Computed values

At the DFT (r2SCAN) level, tetragonal MgNbCo2 [P4/mmm] (remark: without LO-TO splitting) shows a highest-frequency Γ mode without LO–TO splitting of 297 cm⁻¹.

At the HSE12 level, orthorhombic La2Ag3AuSi4 [C222] (P = 1.5 GPa) shows a calculated energy band gap of 0.00 eV.